## BeWO₄ (F-43m)
HSEsol results
calculated band gap: 6.43 eV

## Pt₂Si₃ (Pnma)
r2SCAN results
B0: 165 GPa

## chalcopyrite CuBSe₂
HSE06 results
enthalpy of formation: -0.24 eV/atom

## ZnBe₃O₄ (I-42m)
HSE06 results
calculated band gap: 6.37 eV

## ThGeTe (I4/mmm)
r2SCAN results
enthalpy of formation: -1.13 eV/atom

## KNi₂O₄ (P2₁/m)
r2SCAN+U results
OH* binding free energy ΔG_OH: 1.60 eV

## m-Li₂ZrO₃
r2SCAN results
crystallographic density Dx: 4.19 g cm⁻³
E_hull (compound itself excluded from the hull): -18 meV per atom
E_coh: 5.85 eV/atom
observed: density = 4150 kg/m³ (298 K, theoretical density)

## PbGaF7 (Imma)
r2SCAN+rVV10, averaged at 300 K results
average hole effective mass: 19.12 m₀